monoclinic AlGa7N2P6 in Cm
functional: PBE
lattice constant a: 6.455 Å
lattice constant b: 3.727 Å
lattice constant c: 24.55 Å

orthorhombic PbSe (lead selenide) in Cmcm, ultrathin sheet, 3L
functional: PW91
ionization potential: 4.47 eV

rhombohedral ordered W0.5Mo0.5B2(11-20) slab in R3m, 9.0 Å thin film
functional: PET-MAD-S 1.6 (machine-learned potential)
surface energy: 2.97 J/m²

Ta2O5 in C2/m, Sn substituting for Ta, 12.5% Sn
functional: r2SCAN
lattice constant a: 8.850 Å
lattice constant b: 6.649 Å
lattice constant c: 6.098 Å
mean distance from the doped site to its 5 nearest neighbours: 1.995 Å
change in volume per atom: 7.242 %

monoclinic Bi3SbTe6 in Cm
functional: PBEsol+D3(BJ)
calculated gap between filled and empty levels: 0.169 eV

HfTa2MoW2C6 in Pm
functional: LDA
remark: doubtful: it includes the strain energy of another functional's geometry
energy of mixing from HfTa2Mo3C6 and HfTa2W3C6 in the Pm structure: 0.177 meV/atom

triclinic HfNb3O12Sr4 in P-1
functional: SevenNet-0 (machine-learned potential)
bulk modulus: 158 GPa

InGa3S4 in P3m1, Zn substituting for Ga (site 2 of 3), 1 in 12
functional: PBE+D3(BJ)
remark: doubtful: the moment doesn't fit the electron count, so bands are partly filled on this k-mesh
net spin moment of the cell: 0.561 μB
largest spin moment on one atom: 0.042 μB

BaS in P63/mmc, (11-20) surface, 4.4 Å film
functional: PBEsol
ionization potential: 4.62 eV
measured: BaS (cubic, Fm-3m): ionisation energy 4.9 eV (298 K, photoelectric threshold)

hexagonal AuCuSn2 in P-6m2
functional: PBE
elastic constant C33: 135.7 GPa
elastic constant C44: 38.75 GPa

tetragonal Ba2IrO4 in I4/mmm
functional: PBEsol
density of states within about 0.4 eV of the Fermi level: 0.428 states/eV per atom

monoclinic ordered Sn0.5Ge0.5C in P2_1/m
functional: rev-vdW-DF2
density of states within about 0.4 eV of the Fermi level: 0.075 states/eV per atom

cubic lithium iodide(001) slab, 8.9 Å thin film
functional: RPBE
electron affinity: 1.29 eV
measured: LiI (Fm-3m): electron affinity 1.4 eV

Nb2CN in P3m1, (11-20) surface, 4.9 Å film
functional: PBE
remark: doubtful: it includes the strain energy of another functional's geometry
surface energy: 1.38 J/m²

tetragonal GdNiSi(100) slab in P4/nmm, 10.1 Å thin film
functional: PBEsol
net magnetic moment: 2.42 μB per atom

orthorhombic CoFe(100) slab in Cmmm, 4.2 Å thin film
functional: PBEsol
density of states within about 0.2 eV of the Fermi level: 1.389 states/eV per atom
spin polarisation near the Fermi level: -78.49 %
largest spin moment on one atom: 2.932 μB

cubic AuIrMo6 in Pm-3, substitutional platinum on the gold site, 1 out of 4
functional: PBE
remark: doubtful: the average over energy may be far from the value at the Fermi level itself, and can even change the other way
density of states within about 0.4 eV of the Fermi level: 1.062 states/eV per atom

FeSi-type RuSi in P213, neutral H interstitial, 32-atom cell, Si-rich
functional: SevenNet-0 (machine-learned potential)
formation energy: 0.64 eV

cuprite (cuprous oxide), substitutional nitrogen on the oxygen site, 1 out of 8
functional: r2SCAN+rVV10
remark: doubtful: it includes the strain energy of another functional's geometry
substitution energy: 2.61 eV

rhombohedral AlGaPSb(11-20) slab in R3m, 4.2 Å thin film
functional: PBE
mean distance to the nearest neighbour: 2.403 Å
distance between the film's outermost nuclei: 3.017 Å
shortest distance between two atoms: 2.316 Å

trigonal ordered Si0.5Ge0.375Sn0.125 in P3m1, substitutional antimony on the silicon site (next to 4 Si), 1 out of 16
functional: PBE
substitution energy: 0.59 eV

monoclinic CoNiSe4(110) slab in P2/m, 8.7 Å thin film
functional: PET-OMat-S (machine-learned potential)
surface energy: 0.32 J/m²

trigonal AsGa3PSb(11-20) slab in P3m1, 4.1 Å thin film
functional: MACE-MPA-0 (machine-learned potential)
surface energy: 0.44 J/m²

tetragonal CoFe2Ni(110) slab in P4/mmm, 6.1 Å thin film
functional: EAM (force field)
surface energy: 1.67 J/m²